Simulation summary

With HSE06, we obtain for TlCuO (I4/mmm) a computed least direct gap of 1.12 eV.
Calculations on B1 Na1 O8 S2 (P4̄) with G0W0 with spin-orbit coupling yield a computed band gap of 10.00 eV.
Calculations on Mo4 O15 Pr2 (P1̄) with r2SCAN+rVV10 (remark: 4f levels left out) yield a computed least direct gap of 3.23 eV.
Calculations on ordered Ti₂Ta₀.₅Nb₂.₅ (P4/mmm) with PBE yield a shear modulus of 18 GPa and a Young's modulus of 51 GPa.
With r2SCAN+rVV10, we obtain for Ca1 Li3 N3 V1 (R3̄) a net moment of 0.00 μB/atom.
With HSE06, we obtain for Ag2 Hg1 P2 (Cmcm) a computed band gap of 0.55 eV.
Calculations on Cl3 O1 S1 (P1) with r2SCAN yield a net moment of 0.00 μB/atom.
Calculations on Cs2KSmCl6 (Fm-3m) with r2SCAN+rVV10 (remark: 4f moments left out) yield a net moment of 0.00 μB/atom.
With r2SCAN, we obtain for Al2 Co2 Lu1 (P3̄m1) a largest atomic moment of 1.18 μB, a magnetisation of 0.00 T, a size of the spin polarisation at Fermi level of 0.0 % and a lead of parallel spins over the best other order of -36 meV per magnetic atom.
Calculations on TiTaFeB2 (Cmmm) with r2SCAN yield a computed band gap of 0.00 eV.
With r2SCAN, we obtain for Si1 Ta2 (P4/nmm) a net moment of 0.00 μB/atom.
With PBE, we obtain for Cs1 F3 V1 (P6₃/mmc) a largest atomic moment of 2.04 μB, a magnetisation of 0.00 T and a lead of parallel spins over the best other order of -206 meV per magnetic atom.
Calculations on Fe1 Mn1 P1 (P4/nmm) with r2SCAN yield a density of 6.13 g/cm³, an energy above competing phases of 63 meV/atom, a cohesive energy of 4.23 eV/atom and a states at Fermi level of 0.27 per eV per atom.
With r2SCAN+U, we obtain for CrVO4-type InPO₄ a computed least direct gap of 3.56 eV.
With r2SCAN+rVV10, we obtain for In2 Mg1 Se4 (Cmcm) an energy of formation of -0.87 eV/atom.
With r2SCAN+U, we obtain for Ba1 Fe3 O7 Ti1 (P312) a largest atomic moment of 3.67 μB, a magnetisation of 0.00 T and a lead of parallel spins over the best other order of -162.9 meV per magnetic atom.
With r2SCAN, we obtain for Dy2 O3 (R3̄) an energy of formation of -3.79 eV/atom. As measured, Dy2 O3 (C-type, Ia-3) has a formation enthalpy of -1863 kJ/mol (298.15 K).
Calculations on NaOsB2O6 (P21) with r2SCAN yield a largest atomic moment of 1.00 μB, a magnetisation of 0.00 T and a lead of parallel spins over the best other order of -191 meV per magnetic atom.
Calculations on Rb2 Sb3 Tl1 (R3m) with r2SCAN+rVV10 yield a density of 5.58 g/cm³, an energy above competing phases of 14 meV/atom and a cohesive energy of 2.45 eV/atom.
Calculations on Cl3 Ni1 Tl1 (Pm3̄m) with r2SCAN+rVV10 yield a computed band gap of 1.75 eV.
With HSE06, we obtain for K3 P7 (R3c) a computed least direct gap of 3.08 eV, a density of 1.85 g/cm³ and an energy above competing phases of 5 meV/atom.
Calculations on Cd1 Ge1 Te4 Tl2 (I4̄2m) with HSE06 yield a computed band gap of 0.71 eV.
With r2SCAN+U, we obtain for Nd2 Ni1 O4 (Cmce) (remark: 4f moments left out) a net moment of 0.00 μB/atom.
With r2SCAN, we obtain for Mg4 O5 V1 (I4/m) a shear modulus of 128 GPa and a Young's modulus of 308 GPa.
Calculations on B1 Fe3 Mn1 (Cmcm) with r2SCAN yield a volume of 10.4 Å³/atom.
With r2SCAN, we obtain for Co1 Cs4 O2 Te1 (Cmmm) a computed band gap of 0.75 eV.
With PBE, we obtain for ordered Ga₀.₅Al₁.₅O₃ (R3) a bulk modulus of 222 GPa.
Calculations on In2 Mn1 P4 Sn1 (I4̄) with r2SCAN yield a net moment of 0.00 μB/atom.
Calculations on Fe1 Li1 O6 Y2 (P2₁/c) with PBE yield a net moment of 0.00 μB/atom.
Calculations on F6 Na2 Th1 (P3̄) with TASK yield a computed band gap of 8.04 eV.
Calculations on Au4 K2 S3 (Pmmn) with r2SCAN yield an energy of formation of -0.62 eV/atom.
Calculations on AuAsSe (P21/c) with r2SCAN+rVV10 yield a volume of 23.9 Å³/atom.